Calculated properties

| Compound | Space group | System | Method | Remark | Result |
|---|---|---|---|---|---|
| trigonal PbSi₃C₄ | P3m1, trigonal | - | DFT-PBE | doubtful | mean electronic relative permittivity 8.888 |
| orthorhombic Ga₃PAs₂ | Imm2, orthorhombic | cell parameters taken from In₃PAs₂ | GFN1-xTB (tight binding) | - | shear modulus (Hill average) 24.36 GPa; Young's modulus (Hill average) 56.10 GPa; Poisson's ratio (Hill average) 0.151; longitudinal speed of sound in a polycrystal 3.888 km/s; transverse speed of sound in a polycrystal 2.492 km/s; elastic Debye temperature 269.9 K |